DFT results

G0W0 from r²SCAN predicts that AgAlP2Se6 (#163) (gap: G0W0, wavelength: 475, thickness: 500) has a computed band gap by G0W0 to which the spectrum is moved of 2.25 eV. Measurements on AgAlP2Se6 (monoclinic) find a band gap of 2.42 eV.